First-principles data

1. PtInGa2 (space group Cmcm): r²SCAN Vzz at the Pt nucleus -9.71 ×10²¹ V/m², ηQ(Pt) 0.88
2. Pb5O4(SO4) (space group P21/c), Mn on Pb's site, site 4e at 0.38 0.06 0.62: r²SCAN with HSE06 band edges (remark: further charges may be stable) E(+/0) - E_VBM 1.23 eV, E_CBM - E(+/0) 2.21 eV
3. GeIrTe (space group P2₁/c, no. 14): r²SCAN absolute value of the nuclear quadrupole coupling constant of iridium 251 MHz, highest zero-field quadrupole resonance frequency of the Ir nuclei 126 MHz
4. AuIrZn₂ (space group I4/mmm, no. 139), 193Ir Mössbauer spectrum: r²SCAN quadrupolar splitting for Ir 2.37 mm/s, Vzz at the Ir nucleus 15.4 ×10²¹ V/m², ηQ(Ir) 0.00
5. cubic ZnGa₂O₄(100) grown on kesterite Cu₂ZnGeTe₄(001): r²SCAN+rVV10 with HSE06 band edges valence band offset ΔEv (positive if lower in Cu₂ZnGeTe₄) -3.27 eV, conduction band offset ΔEc (positive if lower in Cu₂ZnGeTe₄) 0.82 eV
6. Rb2HgSnTe4 (space group I-42m): r²SCAN+rVV10 one-dimensional rms displacement of Rb atoms at 298 K 0.154 Å, one-dimensional rms displacement of Hg atoms at 298 K 0.175 Å, one-dimensional rms displacement of Sn atoms at 298 K 0.127 Å, one-dimensional rms displacement of Te atoms at 298 K 0.134 Å
7. antiperovskite Mn₃NSn (space group Pm3̄m, no. 221): r²SCAN with spin–orbit coupling Mn orbital moment for magnetization along [111] 0.019 Bohr magnetons, Mn orbital moment for magnetization along [1 1̄ 0] 0.013 Bohr magnetons
8. RhV₈ (space group I4/mmm, no. 139): r²SCAN elastic stiffness C11 312 GPa, elastic stiffness C12 130 GPa, elastic stiffness C13 163 GPa, elastic stiffness C33 312 GPa, elastic stiffness C44 48.2 GPa, elastic stiffness C66 26.2 GPa
9. V4NiAuC2 (space group P-6m2): r²SCAN with spin–orbit coupling m_orb(Ni) for M ∥ a 0.018 Bohr magnetons
10. CrIr₂Ta (space group I4/mmm, no. 139): r²SCAN with spin–orbit coupling μ_orb of Cr (spins ∥ [0 1 0.26]) 0.042 Bohr magnetons, μ_orb of Ir (spins ∥ [0 1 0.26]) -0.013 Bohr magnetons
11. AuBa₅Zn₄ (space group P4/mmm, no. 123): r²SCAN Vzz at the Au nucleus -6.85 ×10²¹ V/m², ηQ(Au) 0.00, absolute value of the nuclear quadrupole coupling constant of gold 90.6 MHz, highest zero-field quadrupole resonance frequency of the Au nuclei 45.3 MHz
12. PtSc₃ (space group Pnma, no. 62): r²SCAN Vzz at the Pt nucleus 22.4 ×10²¹ V/m², ηQ(Pt) 0.35
13. F₆FeSn₂ (space group P1̄, no. 2): r²SCAN+U+rVV10 one-dimensional rms displacement of Fe atoms at 298 K 0.121 Å, one-dimensional rms displacement of Sn atoms at 298 K 0.123 Å, one-dimensional rms displacement of F atoms at 298 K 0.139 Å
14. crystalline Mg/a-ZrO₂ stack: r²SCAN (remark: a learned potential made the glass) unrelaxed work of separation 2.108 J/m2
15. Al₄FeIr₅ (space group P4/mmm, no. 123): r²SCAN with spin–orbit coupling m_orb(Fe) for M ∥ c 0.062 Bohr magnetons, m_orb(Fe) for M ∥ a 0.073 Bohr magnetons
16. Bi₂Fe₂Al₂O₉ (space group Pbam, no. 55), random alloy: r²SCAN+U spin magnetisation per atom 0.00 μB/atom
17. Cu3SbS4 (space group P-43m): r²SCAN lowest plasmon excitation energy 18.04 eV
18. IrNi₃Si₂ (space group Pmc2₁, no. 26): r²SCAN Vzz at the Ir nucleus 1.74 ×10²¹ V/m², ηQ(Ir) 0.95, absolute value of the nuclear quadrupole coupling constant of iridium 34.3 MHz, highest zero-field quadrupole resonance frequency of the Ir nuclei 19.5 MHz
19. melt-quenched amorphous Si-La-Al-O-N (cation ratio Si:La:Al = 64:28:8, N/(N+O) = 0.31): r²SCAN+U with HSE06's shift (remark: a learned potential made the glass) calculated Tauc optical gap 4.712 eV, refractive index (633 nm) 1.855
20. AuPdRhTi (space group Pmmm, no. 47): r²SCAN Vzz at the Au nucleus -9.21 ×10²¹ V/m², ηQ(Au) 0.92
21. O₃Pb₂ (space group Cmcm, no. 63): HSE06 with spin–orbit coupling undoped a-axis Seebeck coefficient at 900 K -566 uV/K, undoped b-axis Seebeck coefficient at 900 K -882 uV/K, Seebeck coefficient Sc of the undoped material at 900 K -549 uV/K
22. CuNaS₃Zr (space group Cmcm, no. 63): HSE06 with spin–orbit coupling undoped a-axis Seebeck coefficient at 600 K -69 uV/K, undoped b-axis Seebeck coefficient at 600 K -1138 uV/K, Seebeck coefficient Sc of the undoped material at 600 K 1045 uV/K
23. Sc₇Te (space group Cmcm, no. 63): r²SCAN Vzz at the Te nucleus -13.9 ×10²¹ V/m², ηQ(Te) 0.69
24. AlFe₃Sc₂ (space group P6₃/mmc, no. 194): r²SCAN with spin–orbit coupling m_orb(Fe) for M ∥ c 0.050 Bohr magnetons, m_orb(Fe) for M ∥ a 0.046 Bohr magnetons
25. cubic SiGe(110)/cubic GaP(110): r²SCAN+rVV10 interface dipole Δ 0.09 eV
26. BeKO₉P₃ (space group P2₁2₁2₁, no. 19), temp. 300 K: r²SCAN Γ_4ph as a percentage of Γ_total for heat-carrying phonons 13, coherences' conductivity κC as a percentage of total lattice thermal conductivity 33
27. Si(111)/SiO₂ interface with interstitial Cl, abrupt model, 1.95×10¹⁴ atoms/cm²: HSE06 (remark: another sort of site lies lower; energies inside the insulator are largely the cost of charging the slab; a lone dopant may differ; an idealized interface; this method failed its lab check) interstitial energy in the silicon interior with respect to the main interface site 1.85 eV, ΔE (main interface site → interfacial interstitial site) 0.00 eV, substitutional site energy on the O site at the interface, relative to the main interface site -0.88 eV
28. a-Fe–Si–B (66 at.% Fe, 10 at.% Si and 24 at.% B): r²SCAN (remark: a learned potential made the glass) Young's modulus 158.339 GPa
29. BaCa₂OSb₂Sr (space group I4mm, no. 107): r²SCAN+rVV10 and r²SCAN polaron-renormalized hole effective mass 0.36 m_0
30. Ir₃Mg₂Sn (space group R3̄m, no. 166): r²SCAN Vzz at the Ir nucleus -29.4 ×10²¹ V/m², ηQ(Ir) 0.06
31. hexagonal MoS₂(0001)/trigonal GaPO₄(0001): r²SCAN+rVV10 shortest interatomic distance across the interface 2.68 Å, interface dipole Δ -0.68 eV
32. Ba₅O₂P₂ (space group Ima2, no. 46), missing oxygen atom, Wyckoff position 4a at (0, 0, 0.4), chemical potentials most favourable to the defect: r²SCAN+rVV10 with HSE06 band edges formation energy at the VBM for charge state +2 -1.45 eV, formation energy at the VBM for charge state +1 -0.93 eV, formation energy at the VBM for charge state 0 0.56 eV, formation energy at the VBM for charge state -1 2.31 eV